crystal  system  method  remark  C 1s chemical shift relative to C bonded to 3 H and N in gaseous tetrakis(ethylmethylamido)zirconium, averaged over 4 such atoms [eV]
α-cristobalite SiO2(101) with 4.9 single silanols per nm²  C atom (in C12H34N4Zr; bonded to 3 H and N; C-N 1.46 Å; one of 3 alike) of reacted Zr(NEtMe)4 (turned into C12H34N4Zr (with H2 from the slab, on O)), coverage 0.61 per nm²  PBEsol ΔSCF on r2SCAN+rVV10 geometries  not checked against measurements; other products may be lower  0.26